WS3 in P6/mmm | PBE+D3(BJ) | formation energy per atom -0.1 eV per atom
T2-Mo5B2Si | r2SCAN (remark: doubtful: it includes the strain energy of another functional's geometry) | formation energy per atom -0.4 eV per atom
pyrochlore Y2Hf2O7 in Fd-3m, at 4 GPa | PBEsol | wavenumber of the lowest-lying optical phonon at the Brillouin zone centre (negative if imaginary) 68.79 cm-1
B1 ZnO, +1% (111) biaxial strain | PBE | E_strained − E_unstrained 1.690 meV/atom | ⟨σ∥⟩ (tension positive) 2.880 GPa